Crystal  Symmetry  System  Theory  Remark  Result
amorphous indium gallium zinc oxide with an atomic ratio of In:Ga:Zn = 4:2:3  -  Zn atom (bonded to 4 O and 1 H; to 4 O without the defect; 1.82 Å from the defect) at interstitial H (charge -1; as H on metal; nearest metals In at 1.8 Å, Zn at 1.8 Å, Ga at 2.8 Å, In at 2.9 Å and Zn at 3.0 Å)  DFT-r2SCAN  such values missed their lab check; a learned potential made the glass; usually not the lowest form at this charge  quadrupole coupling C_Q of ⁶⁷Zn 20.5 MHz; field-gradient asymmetry η 0.55
In₄AsP₃  P-43m  Ge_{P} center, alloy with ordered site occupancies  r²SCAN+rVV10 with HSE06 band edges  this method missed its lab check  highest stable charge 0.00 e; lowest stable charge -1 e
a-InGaZnO₄ (low density, 4.75 g/cc)  -  Zn atom (bonded to 4 O at 1.93 to 2.04 Å), defect-free, melt-quenched sample 4  HSE06 on r²SCAN geometries  such values missed their lab check; a learned potential made the glass  quadrupole coupling C_Q of ⁶⁷Zn 46.7 MHz
α-cristobalite SiO₂ (101) with silanol number αOH = 4.9 nm⁻² (single silanols)  -  C atom (in C7H9O2Si; bonded to H and 2 C; one of 5 alike) of the adsorbed product of the step O-SiPh(OMe)2* + H2O → O-SiPh(OH)(OMe)* + MeOH (earlier: SiPh(OMe)3 binds at O-H and loses OMe as MeOH), surface coverage 0.61 nm⁻²  HSE06 ΔSCF on r²SCAN+rVV10 geometries  its lab check passed, but had no case like this; the product may have lower forms  core-level C 1s binding energy (from the vacuum level of the adsorbate-free surface, calibrated to one measured line) 290.28 eV
Si₀.₅Ge₀.₅(100)-(2×1) with the single dangling bond of every dimer atom passivated by H  -  band of the bend of SiH bonded to two Ge and Si (mixed with the bend of SiH bonded to three Ge; 5 modes per cell), 1.2 nm² surface cell  r²SCAN+rVV10  one random arrangement of the alloy  harmonic wavenumber of the band's lowest mode 605 cm-1; harmonic wavenumber of the band's highest mode 622 cm-1
beta-silicon nitride  -  Bᵢ center  r²SCAN with HSE06 band edges  a lower state may be missing; an unsure finite-size correction; the host's gap may be too narrow  transition level above valence band (+3/+2) 1.07 eV; transition level below conduction band (+3/+2) 4.70 eV
Ru  P63/mmc  (20-21) surface, unreconstructed, terrace ending in a close pair of planes, vicinal to (10-11), second lowest-energy edge termination in PBEsol, whose least coordinated atom is Ru with 6 neighbours  DFT-PBEsol  not checked against measurements  surface energy 3.82 J/m²
pristine (100) surface of TiN  -  bis(ethylcyclopentadienyl)ruthenium adsorbed on a full inhibitor layer of 1,3-dimethylimidazol-2-ylidene (bound by IMe → C5H7N2* + ½ H2; 3.4 per nm²), less one molecule per cell,, surface cell area 1.78 nm²  optB88-vdW//r²SCAN+rVV10  not checked against measurements  molecular adsorption energy (negative if bound) -1.16 eV
clean Si(100)-p(2×2) surface with asymmetric dimers  -  surface Si atom (bonded to 3 Si, and to Br of the adsorbate; 0.2 Å below the adsorbate-free surface's top heavy atom) beside reacted TiBr4 (split into Br3Ti (on Si) and Br (on Si)), surface coverage 0.85 nm⁻²  r²SCAN+rVV10  other products may be lower  shortest bond length Si-Si 2.36 Å; longest bond length Si-Si 2.45 Å; bond length Si-Br (to the adsorbate) 2.27 Å
organosilicate glass (SiCOH) with one methyl group to three Si (modelled as Si30C10O55H30)  -  reaction Si-O + H2O → Si-OH + H-O of one molecule with one Si-O bond, mean over 3 typical bonds  PBE0-D3(BJ) on r²SCAN+rVV10 geometries  barely checked against measurements; the glass is a bond-switching model; probably about 0.2 eV too low, to judge by coupled cluster on molecules; at some sites a higher saddle may lie on the way  transition-state energy (relative to the free gas and the empty glass) 1.50 eV; activation barrier (from the molecule's lowest state beside the bond) 1.84 eV
the gas-phase reaction GaMe2(Me-amd) → GaMe(Me-amd) + Me  -  Me-amd: N,N'-dimethylacetamidinato  a collision-limit estimate on PBE0-D3(BJ)  not checked against measurements  log10 of an upper bound on the high-pressure rate constant in s⁻¹ (200 °C) -16.2; log10 of an upper bound on the high-pressure rate constant in s⁻¹ (300 °C) -10.2; log10 of an upper bound on the high-pressure rate constant in s⁻¹ (400 °C) -5.9
a-HfO₂ (6.7 OH/nm²)  -  reaction O-H* + Hf(NMe2)4 → O-Hf(NMe2)3* + HNMe2 (Hf(NMe2)4 = tetrakis(dimethylamido)hafnium) at a full inhibitor layer of ethanethiol (bound by EtSH + OH* → C2H5S* + H2O; 3.3 per nm²), less one molecule per cell,, surface cell area 1.19 nm²  r²SCAN+rVV10  not checked against measurements; one patch of a glass that a learned potential made  reaction energy (from the separated reactants to the adsorbed products) -1.85 eV
antiparallel PtS₂/HfS₂ heterobilayer with AbC AcB stacking (PtS₂ on top)  -  stacking written from the bottom layer up, anion sites capitalized, lattice mismatch fully accommodated by strain  DFT (LDA)  not checked against measurements  interlayer spacing between the facing atomic planes 2.815 Å; electrostatic potential step (vacuum above minus below) -48.5 mV; interlayer shear mode of rigid layers 17.0 cm-1; interlayer breathing mode of rigid layers 33.9 cm-1
reaction Ru(acac)2(CO)2(g) + SiH3N(CH3)2(g) → RuSi(s) + 4/5 CH2CCCCH2(g) + CH3NCH2(g) + 2 CH3CHO(g) + 4 CO(g) + 17/5 H2(g)  -  acac: acetylacetonate  r²SCAN+rVV10//rev-vdW-DF2  this method missed its lab check, putting depositions too far uphill  electronic reaction energy 10.06 eV; reaction free energy with each gas at 1 bar (200 °C) 2.41 eV; reaction free energy with each gas at 1 bar (300 °C) 1.04 eV; reaction free energy with each gas at 1 bar (400 °C) -0.33 eV
CoSi2  Fm-3m  free-standing 0.71 nm thick (100) film, 5 atomic layers, both faces Si-terminated, with 7.1 Cl atoms/nm² adsorbed in an ordered layer on the top face, 300 K, current along [011], by projection on atomic spheres  DFT-r2SCAN  -  share of the ballistic conductance (on the adsorbed Cl) 2.1 %; share of the ballistic conductance (layer 1 from the top, Si) 12.1 %; share of the ballistic conductance (layer 2 from the top, Co) 29.1 %; share of the ballistic conductance (layer 3 from the top, Si) 6.2 %; share of the ballistic conductance (layer 4 from the top, Co) 32.9 %; share of the ballistic conductance (layer 5 from the top, Si) 17.6 %
Al (aluminum)  Fm-3m  constant hydrostatic P = 8 GPa, tension ∥ [111], other σij relaxed, σ and ε referenced to the state under P alone  DFT-r2SCAN  -  volume change (at 15% tensile strain) 9.2 %; volume change (at 17.5% tensile strain) 11.0 %